compound & symmetry & system & functional & remark & result \\
\hline
Ba4AsSe2Cl & P2/m, monoclinic & Te_As, 1 in 4 & r2SCAN meta-GGA & - & cell parameter a 8.093 Å; unit-cell edge length b 4.727 Å; c-axis lattice parameter 8.147 Å; average distance from the impurity site to the 6 nearest atoms 3.430 Å; relative change in volume per atom 0.485 % \\
HfTi3Cr3N7 & I4mm, tetragonal & O_N (site 6 of 7), 14.3% O & r2SCAN meta-GGA & not the ground state & cell parameter a 3.037 Å; c-axis lattice parameter 29.70 Å; average distance from the impurity site to the 6 nearest atoms 2.175 Å; relative change in volume per atom 1.073 % \\
6H-BaFeO3 & P63/mmc, hexagonal & Eu_Ba (site 2 of 2), 1 in 6 & DFT (PBEsol) & - & cell parameter a 5.539 Å; c-axis lattice parameter 13.50 Å; average distance from the impurity site to the 12 nearest atoms 2.748 Å; relative change in volume per atom -1.740 % \\
LiNbO3-type ZnTiO3 & - & Ge_Zn, 1 in 8 & r2SCAN meta-GGA & - & cell parameter a 5.135 Å; c-axis lattice parameter 13.70 Å; average distance from the impurity site to the 6 nearest atoms 2.215 Å; relative change in volume per atom 1.252 % \\
MgYPt2P2 & P63/mmc, hexagonal & - & r2SCAN meta-GGA & - & cell parameter a 4.019 Å; c-axis lattice parameter 15.12 Å \\
Li2CrF6 & P42/mnm, tetragonal & Pd_Li, 1 in 8 & r2SCAN meta-GGA & - & cell parameter a 4.611 Å; c-axis lattice parameter 8.960 Å; average distance from the impurity site to the 6 nearest atoms 2.110 Å; relative change in volume per atom 3.928 % \\
ScIn2Ga3N6 & P3m1, trigonal & C_N (next to 3 Ga and 1 Sc), 1 in 24 & r2SCAN meta-GGA & - & cell parameter a 3.371 Å; c-axis lattice parameter 16.26 Å; average distance from the impurity site to the 4 nearest atoms 2.080 Å; relative change in volume per atom 0.452 % \\
MgPb2Se3 & P-3m1 & I substituting for Se (next to 6 Pb), 1 in 12 & r2SCAN meta-GGA & - & cell parameter a 4.177 Å; c-axis lattice parameter 10.76 Å; average distance from the impurity site to the 6 nearest atoms 3.263 Å; relative change in volume per atom 2.350 % \\